1. gas-phase reaction TeF2 + H2O → TeF(OH) + HF: ωB97M(2)//PBE0-D3(BJ) (remark: not checked against measurements) reaction enthalpy at 298 K 2.8 kJ/mol
2. gas-phase reaction Hf(OEt)4 + HF → HfF(OEt)3 + EtOH: r²SCAN-D4//PBE0-D3(BJ) (remark: not checked against measurements) reaction enthalpy at 298 K -50.6 kJ/mol
3. gas-phase ligand exchange between TaCl₅ and SiH(CH₃)₃ to form TaHCl₄ and SiCl(CH₃)₃: ωB97M-V//ωB97X-D3(BJ) (remark: not checked against measurements) reaction enthalpy at 298 K 0.4 kJ/mol, Gibbs energy of reaction at 100 °C and 1 bar -4.8 kJ/mol, Gibbs energy of reaction at 200 °C and 1 bar -6.4 kJ/mol, Gibbs energy of reaction at 300 °C and 1 bar -8.1 kJ/mol, Gibbs energy of reaction at 400 °C and 1 bar -9.8 kJ/mol
4. gas-phase reaction AlH2I → AlH + HI: RPBE//PBE0-D3(BJ) (remark: the same calculation in ωB97M-V missed its lab check) reaction enthalpy at 298 K 242.4 kJ/mol
5. gas-phase reaction Ir(hfac)(CO)2 → Ir(CF3)(CO)2 + CF3C(O)CHCO, hfac: hexafluoroacetylacetonate: RPBE//PBE0-D3(BJ) (remark: not checked against measurements) reaction enthalpy at 298 K 202.7 kJ/mol
6. gas-phase reaction SeBr2 + NH3 → SeBr(NH2) + HBr: r²SCAN-D4//PBE0-D3(BJ) (remark: not checked against measurements) reaction enthalpy at 298 K 27.6 kJ/mol
7. gas-phase ligand exchange NiCp2 + AlCl3 → NiCpCl + AlCpCl2: ωB97M-V//ωB97X-D3(BJ) (remark: not checked against measurements) reaction enthalpy at 298 K 59.1 kJ/mol, Gibbs energy of reaction at 100 °C and 1 bar 48.3 kJ/mol, Gibbs energy of reaction at 200 °C and 1 bar 45.9 kJ/mol, Gibbs energy of reaction at 300 °C and 1 bar 43.6 kJ/mol, Gibbs energy of reaction at 400 °C and 1 bar 41.4 kJ/mol
8. gas-phase reaction Ru(C2H5)Cp(CO)2 + Si(NH2)4 → Ru(NHSi(NH2)3)(C2H5)(CO)2 + CpH, second reactant: a molecular model of an amino group; surface modeled: silicon nitride: r²SCAN-D4//ωB97X-D3(BJ) (ωB97X-V for some structures) (remark: not checked against measurements; the new group bends back onto the metal, which a surface may not allow) reaction enthalpy at 298 K 94.0 kJ/mol
9. gas-phase reaction AlBr3 → AlBr2 + Br: CCSD(T)//PBE0-D3(BJ) (remark: not checked against measurements) reaction enthalpy at 298 K 408.6 kJ/mol
10. gas-phase ligand exchange TiCpCl3 + AlH3 → TiHCpCl2 + AlH2Cl: CCSD(T)//ωB97X-D3(BJ) (remark: not checked against measurements) reaction enthalpy at 298 K -12.7 kJ/mol
11. gas-phase reaction Al(NiPr2)3 → Al(NHiPr)(NiPr2)2 + propene: r²SCAN-D4//PBE0-D3(BJ) (remark: not checked against measurements) reaction enthalpy at 298 K 33.2 kJ/mol
12. the gas-phase reaction MoH2Cp2 → MoHCp2 + H: ωB97M-V//PBE0-D3(BJ) (remark: not checked against measurements) reaction enthalpy at 298 K 275.5 kJ/mol
13. the gas-phase ligand exchange TiBr4 + AlH(CH3)2 → TiHBr3 + Al(CH3)2Br: r²SCAN-D4//ωB97X-D3(BJ) (remark: not checked against measurements) reaction enthalpy at 298 K 14.1 kJ/mol
14. gas-phase ligand exchange SiH3N(CH3)2 + AlI3 → SiH3I + Al(N(CH3)2)I2: ωB97M-V//ωB97X-D3(BJ) (remark: not checked against measurements) reaction enthalpy at 298 K 12.6 kJ/mol, Gibbs energy of reaction at 100 °C and 1 bar 15.9 kJ/mol, Gibbs energy of reaction at 200 °C and 1 bar 16.7 kJ/mol, Gibbs energy of reaction at 300 °C and 1 bar 17.5 kJ/mol, Gibbs energy of reaction at 400 °C and 1 bar 18.2 kJ/mol
15. gas-phase ligand exchange between ScCl₃ and AlH(CH₃)₂ to form ScHCl₂ and Al(CH₃)₂Cl: ωB97M-V//ωB97X-D3(BJ) (remark: not checked against measurements) reaction enthalpy at 298 K 41.9 kJ/mol, Gibbs energy of reaction at 100 °C and 1 bar 37.4 kJ/mol, Gibbs energy of reaction at 200 °C and 1 bar 35.7 kJ/mol, Gibbs energy of reaction at 300 °C and 1 bar 33.9 kJ/mol, Gibbs energy of reaction at 400 °C and 1 bar 32.1 kJ/mol
16. gas-phase reaction cyclo[C(CH(CH3)2)CH2CH2C(CH3)CHCH] → cyclo[C(C(CH3)2)CH2CHC(CH3)CHCH] + H2: rev-vdW-DF2//PBE0-D3(BJ) (remark: not checked against measurements) reaction enthalpy at 298 K 85.2 kJ/mol